compound  symmetry  method  remark  formation enthalpy [eV atom⁻¹]
Au2SnSb  P-6m2  RPA@r2SCAN  -  -0.04
Sr2CdGeN  P21/m  rev-vdW-DF2  doubtful: it includes the strain energy of another functional's geometry  -0.54
MoW6  C2/m  DFT-LDA  doubtful: it includes the strain energy of another functional's geometry  0.02
TaVAl6  Cmmm  PET-OMAD-S (machine-learned potential)  -  -0.29
Zn5SeTe4  I-4m2  r2SCAN meta-GGA  -  -0.61
Zn3S2Se  P-4m2  r2SCAN meta-GGA  -  -0.93
Ba2CdBr6  P-31m  rev-vdW-DF2  -  -1.93
Y3IrCuNiAl3  P-62m  MS-B86bl  doubtful: it includes the strain energy of another functional's geometry  -0.64
Pb3HgTe4  P4/mmm  GGA-PBEsol  -  -0.26
hexagonal SrNiO3  -  r2SCAN+rVV10  -  -2.00
Mn4Co5  I4/mmm  PET-OMat-S (machine-learned potential)  -  0.04
HfW2S8  P-3m1  HSE06+D3(BJ)  doubtful: it includes the strain energy of another functional's geometry  -0.54